First-principles data

bare monoclinic HfO2(001), ordered monolayer of the carboxylic acid C7H5F9O2 (R-COOH → RCOO* + H*, R = 1H,1H,2H,2H-perfluorohexyl, H* on a surface anion), 2.53 molecules per nm², 2 per cell by r2SCAN+rVV10 on rev-vdW-DF2 geometries (remark: not checked against measurements; the surface may rebuild to a lower form; includes a rearrangement of the surface) => reaction energy per molecule (from the uncoated surface and the gas, negative if favourable) -3.52 eV
the reaction WCl5* → WCl4* + Cl* on Si-terminated tetragonal WSi2(112) precovered with 4.8 CH3 per nm², 1.24 nm² cell by rev-vdW-DF2 (remark: this method missed its lab check on clean surfaces' barriers; the surface itself rearranges; the layer rearranges into a higher form than its reference, and a lower one may exist; getting through the layer probably has a higher barrier; it binds differently on the clean surface) => energy of the transition state less that on the clean surface, both relative to the gas 2.97 eV
gas-phase dissociative electron attachment e⁻ + FeCpMe(CO)2 → FeCpMe(CO)⁻ + CO by ωB97M-V//ωB97X-D3(BJ) (remark: not checked against measurements; the double hybrid and the other functionals disagree) => thermochemical threshold energy at 0 K 0.14 eV
reaction ScBr3* + Si* → ScBr2* + SiBr* on Sc/Si-terminated ScSi(010) (axes c < a < b) by rev-vdW-DF2 (remark: this method puts whole depositions too far uphill; an adsorbate has partly split) => reaction energy (each species adsorbed separately) 1.63 eV